ZnAl<sub>2</sub>SeS<sub>3</sub> (No. 62) / r²SCAN+rVV10 / K<sub>0</sub>: 50 GPa